Simulation summary

Crystal  Space group  Case  Functional  Remark  Result
K4I3Cl  Pm-3m  -  LAK  -  volume 41.2 Å³/atom
Hf₃Sb  I-4  (110) surface plane, 15.7 Å thick  DFT-PBEsol  -  density of states within about 0.2 eV of the Fermi level 0.870 states/eV per atom
Sc₂Co₃Ga  R-3m  Er_{Sc} center, substitution level 1/8  DFT-PBEsol  doubtful  density of states within about 0.4 eV of the Fermi level 1.329 states/eV per atom; spin polarisation near the Fermi level -26.30 %; net spin moment of the cell 4.961 μB
Hg3SeTe2  Cm  -  optB88-vdW  -  volume 34.5 Å³/atom
Y₃RhIn₂Al₃  P-62m  (10-10) surface plane, 18.5 Å thick  MGGAC  doubtful  density of states within about 0.2 eV of the Fermi level 0.549 states/eV per atom
ordered In₀.₂₅Ga₀.₇₅  I4/mmm  (100) surface plane, 4.1 Å thick  HISS  doubtful: it includes the strain energy of another functional's geometry  surface energy 0.61 J/m2
Pd₂P  Cmc2₁  (110) surface plane, 7.9 Å thick  DFT-PBEsol  doubtful: the cells may differ in a second way, such as a distortion that only some of them made, so their differences needn't come from the stated change  work function 4.83 eV
TaMn2Cr3  Amm2  -  DFT-r2SCAN  -  density of states within about 0.4 eV of the Fermi level 0.926 states/eV per atom; energy of mixing from TaCr5 and TaMn5 in the Cmmm structure 66.99 meV/atom